Computed values

PBE gives Hf3Si4Ge7 in Cm a heat of formation of 0.02 eV atom⁻¹.